DFT results

| Crystal | Case | Theory | Remark | Result |
|---|---|---|---|---|
| bixbyite indium oxide | Si-on-In substitution next to a Zn-on-In substitution, charge 0, C1 symmetry, local vibrational mode: the 3rd highest of 4 found about its light atoms | DFT-r2SCAN | its lab check passed, but had no case like this; the structure may be metastable in r2SCAN | change in harmonic wavenumber when the defect's silicon-28 atom is replaced by silicon-30 -7.7 cm-1; ¹⁶O → ¹⁸O isotope shift of the harmonic frequency for an O atom 1.69 Å from the defect Si atom -22.4 cm-1 |
| α-gallium nitride | B-on-Ga substitution next to interstitial Be, charge 0, C1 but nearly Cs symmetry, local vibrational mode: the 4th highest of 13 | DFT-r2SCAN | - | ¹¹B→¹⁰B isotope shift of the harmonic frequency for the defect's B atom 2.5 cm-1 |